Computed values

HSE06 hybrid DFT gives La3AgGeS7 in P63 a formation enthalpy of -1.71 eV/atom.

LAK gives K2NaP in P63/mmc a formation enthalpy of -0.42 eV/atom.

r²SCAN+rVV10 gives wurtzite-derived Mg2SbN3 in Cmc21, #36 a formation enthalpy of -0.58 eV/atom.

r2SCAN meta-GGA gives Li2SiAs2 in Pna21, #33 a formation enthalpy of -0.52 eV/atom.

r2SCAN meta-GGA gives Gd4Au5Sn3 in P-43m, #215 a formation enthalpy of -0.81 eV/atom.

r²SCAN+D4 predicts that GePOBr7 in R3, #146 has a formation enthalpy of -0.75 eV/atom.

r2SCAN meta-GGA predicts that NaYBeF6 in P21/m, #11 has a formation enthalpy of -3.82 eV/atom.

r2SCAN meta-GGA gives Sc3NiSi6 in Amm2, #38 a formation enthalpy of -0.63 eV/atom.

r²SCAN+rVV10 predicts that Cs3SbBr6 in R-3 has a formation enthalpy of -1.51 eV/atom.

Experimentally, ScAl2 (Fd-3m) has a formation enthalpy of -141.6 kJ/mol (reaction calorimetry). r2SCAN meta-GGA gives ScAl2 in I41/amd a formation enthalpy of -0.45 eV/atom.

GGA-PBE predicts that CH2O2 in Pna21, #33 has a formation enthalpy of -0.91 eV/atom.

r2SCAN meta-GGA gives Ca2HfTiO6 in R3, #146 a formation enthalpy of -3.50 eV/atom.

r²SCAN+U predicts that Fe3Cr4Nb3O20 in Cmmm, #65 has a formation enthalpy of -2.25 eV/atom.

When WS2 (hexagonal, P63/mmc) is measured, the formation enthalpy is -259.4 kJ/mol (298 K). GGA-PBE gives WS2 in Pm a formation enthalpy of -0.70 eV/atom.

GGA-PBE predicts that antiperovskite FeNi3N has a formation enthalpy of 0.13 eV/atom.

r2SCAN meta-GGA gives Ag3CuS2 in I41/amd, #141 a formation enthalpy of -0.13 eV/atom.

r2SCAN meta-GGA predicts that LaYCoMnO6 in P-1, #2 has a formation enthalpy of -2.82 eV/atom.

r2SCAN meta-GGA predicts that KOsO2(OH)2 in C2221, #20 has a formation enthalpy of -1.27 eV/atom.

r2SCAN meta-GGA predicts that Li3NbS4 in I-42m, #121 has a formation enthalpy of -1.34 eV/atom.

r²SCAN+U gives Ni7O8 in Cmmm, #65 a formation enthalpy of -1.11 eV/atom.

r²SCAN+rVV10 gives GdBiI6 in P-31c, #163 a formation enthalpy of -1.05 eV/atom.

r2SCAN meta-GGA predicts that Na3Pt13B2 in P6/mmm, #191 has a formation enthalpy of -0.27 eV/atom.

HSE06 hybrid DFT gives Ag2BaO2 in I41/amd, #141 a formation enthalpy of -1.13 eV/atom.

GGA-PBE predicts that trigonal Na3InCl6 in P-31c has a formation enthalpy of -1.59 eV/atom.

r2SCAN meta-GGA gives Re4CoAl4 in I4mm a formation enthalpy of -0.35 eV/atom.

r2SCAN meta-GGA gives Ca3Mn4O8 in C2, #5 a formation enthalpy of -2.43 eV/atom.

r2SCAN meta-GGA predicts that Ir2FeAl in Fm-3m has a formation enthalpy of -0.61 eV/atom.

r²SCAN+U gives LiMnCrF6 in P321 a formation enthalpy of -3.08 eV/atom.

r2SCAN meta-GGA predicts that LaMnFeGe2 in I-4m2, #119 has a formation enthalpy of -0.53 eV/atom.

GGA-PBE predicts that rock-salt strontium telluride has a formation enthalpy of -1.75 eV/atom.

r²SCAN+U gives CsK2CoF6 in P-1 a formation enthalpy of -2.76 eV/atom.

In experiments on CoS (β, P63/mmc), the formation enthalpy is -19.8 kcal/mol (298 K). r2SCAN meta-GGA predicts that cobalt monosulfide (CoS) in R-3m, #166 has a formation enthalpy of -0.35 eV/atom.